Simulation summary

Calculations on HCOOH(ads) on Ru(0001) (1.9 CH3C5H4/nm² preadsorbed) (periodic surface cell of 1.59 square nanometres) with rev-vdW-DF2 yield a shortest interfacial O–Ru bond, adsorbate O to surface Ru of 2.20 Å, a maximum O-C bond length within the adsorbate of 1.31 Å, a carbon–hydrogen bond length in the adsorbate of 1.10 Å and an oxygen–hydrogen bond length in the adsorbate of 1.04 Å.